WMoRh2 (Pmm2) was studied in MACE-MPA-0 (machine-learned potential), where its enthalpy of formation equals -0.2 eV per atom.
Within r²SCAN, triclinic K₂S₃SeSiSr (P1) is found to have an enthalpy of formation of -1.5 eV per atom.
Within HSE06, trigonal C₂Hf₃P (P3̄m1) is found to have an enthalpy of formation of -1.2 eV per atom.
Within PBEsol, RbMg4Sb3 (P4/mmm) is found to have an enthalpy of formation of -0.5 eV per atom.